Simulation summary

[r²SCAN+rVV10] layered Ruddlesden-Popper perovskite Sr₄Zr₃O₁₀, (001)-oriented film under -2% biaxial strain, space group P21/c (remark: not checked against measurements; the Ruddlesden-Popper cell can't hold tilts that may lower it): average bond length at the Sr sites = 2.624 Å, shortest Sr–X bond (X = any bonded atom) = 2.454 Å, effective coordination number of Sr = 6.9, maximum displacement d_max of Sr from its ideal site = 0.17 Å, average bond length at the Zr sites = 2.082 Å, shortest Zr–X bond (X = any bonded atom) = 2.058 Å
[optB88-vdW//rev-vdW-DF2] Al(CH₃)₃(ads) on Rh(111) with an initial acetylacetonate coverage of 1.3 per nm², 1.57 nm² cell, acac: acetylacetonate (remark: the same calculation in rev-vdW-DF2 missed its lab check on clean surfaces; the clean surface's cell may differ in width): change in adsorption energy relative to the clean surface (positive = weaker binding) = 0.02 eV
[harmonic transition-state theory on rev-vdW-DF2] the reaction CCHN* → CHC* + N* on Co/Si-terminated CoSi2(110) (remark: this method missed its lab check on barriers): log10 of the forward rate constant in s⁻¹ at 200 °C = 2.2, log10 of the forward rate constant in s⁻¹ at 300 °C = 4.1, log10 of the forward rate constant in s⁻¹ at 400 °C = 5.5, log10 of the reverse rate constant in s⁻¹ at 300 °C, per site at unit coverages = 8.8
[RPBE//rev-vdW-DF2] elementary step Si₃H₈(ads) → SiH₃SiHSiH₃(ads) + H(ads) on PF₃-precovered (2.9 nm⁻²) δ-Ni₂Si(100) with Ni termination, indexed in the b < a < c setting, periodic surface cell of 1.05 square nanometres (remark: the layer rearranges into a higher form than its reference, and a lower one may exist): energy of the activated complex relative to the reactant in the gas phase = -1.10 eV, ETS(covered) − ETS(clean), both relative to the gas phase = 0.84 eV
[rev-vdW-DF2] Hf_Ni in NiSi(010) (Ni/Si-terminated, site depth 0.1 Å), axis convention b < a < c, Hf relaxes away from the substitutional site (remark: metastable, as a structure with a displaced host atom lies lower): Δz of Hf from the topmost clean-surface atoms (positive outward) = 0.51 Å, off-center displacement of Hf = 0.90 Å, Hf–Si nearest-neighbour distance = 2.62 Å, Hf–Ni nearest-neighbour distance = 2.66 Å, net Bader charge of Hf = 1.31 e, maximum host-atom displacement = 0.34 Å
[r2SCAN] amorphous In-Zn oxide (In:Zn = 5:1), In atom (bonded to 4 O; 3.60 Å from the defect) at an O vacancy holding two H (charge +2; as one H on metal and a hydroxyl; the missing O was bonded to 3 In; nearest metals In at 2.0 Å, In at 2.1 Å, In at 2.3 Å, Zn at 3.4 Å and In at 3.6 Å) (remark: not checked against measurements; a learned potential made the glass; without the cell's charged background, about 0.2 eV higher per unit of positive charge; with the core hole its sign may differ): initial-state contribution to the In 1s binding energy shift from the average over In atoms in the defect-free film = 0.51 eV, In 1s binding energy shift in the initial-state approximation, relative to the same atom without the defect = 0.15 eV
[r²SCAN+rVV10 on rev-vdW-DF2 geometries] bare Ni(111), ordered monolayer of the phosphonic acid C12H27O3P (R-PO(OH)2 → RPO3* + H2, R = dodecyl), 3.85 molecules per nm², 1 per cell (remark: not checked against measurements): grafting energy per molecule from the vapour onto the ungrafted surface (favourable when negative) = -1.80 eV, φ (uncoated substrate) = 5.00 eV
[PBEsol with a finer k-mesh on r²SCAN+rVV10 geometries] a shorted capacitor of wurtzite Ga0.67Sc0.33N (0001) between Al-ended RhAl(001) electrodes, 8 cation planes thick, ordered alloy with zigzag chains of the rarer cation, CsCl-type RhAl strained to fit the film, abrupt single-domain model (remark: the same calculation in r2SCAN+rVV10 missed its lab check; includes any change in the interface's bonding): electron barrier change ΔΦn upon polarization switching (away from the electrode minus toward it) = -1.15 eV
[BEEF-vdW on rev-vdW-DF2 geometries] bare Cu(100), ordered monolayer of the carboxylic acid C13H10O2 (R-COOH → RCOO* + ½ H2, R = biphenyl-4-yl), 3.94 molecules per nm², 2 per cell (remark: not checked against measurements): grafting energy per molecule from the vapour onto the ungrafted surface (favourable when negative) = -1.28 eV, φ (uncoated substrate) = 4.74 eV
[RPBE//r²SCAN+rVV10] α-cristobalite SiO2(101) with 4.9 single silanols per nm², reaction O-H* + SbBr3 → O-SbBr2* + HBr (first ligand exchange), 1.63 nm² cell (remark: r2SCAN+rVV10 missed its lab check on barriers; a higher saddle may lie on the way): activation energy from the adsorbed state = 1.00 eV, ΔE‡ measured from the infinitely separated reactants = 1.11 eV, Ea,rev (from adsorbed products) = 0.45 eV, overall energy barrier including desorption (largest rise from any state to a later one) = 1.11 eV
[LAK on r²SCAN geometries] amorphous InGaZnO_x (In/Ga/Zn molar ratio 1/3/6), O atom (bonded to 1 Ga and 3 Zn; 3.29 Å from the defect) at an O vacancy (charge +2; the missing O was bonded to 4 Zn; nearest metals Zn at 2.1 Å, Zn at 2.6 Å, Zn at 2.8 Å, Zn at 2.9 Å and Ga at 3.5 Å) (remark: such values missed their lab check; a learned potential made the glass): ¹⁷O quadrupole coupling C_Q (eQV_zz/h) = 1.41 MHz
[DD-RSH-CAM] cubic aluminium antimonide, point defect Sr_Al (remark: spin-orbit coupling matters here, and is left out; this method missed its lab check): (−1/0) CTL above the VBM = 0.61 eV, (−1/0) CTL below the CBM = 1.18 eV